Calculated properties

## Sr3Ir2O9 [R-3]
DFT (r2SCAN) results
shear modulus: 19.8 GPa
Young's modulus: 54.8 GPa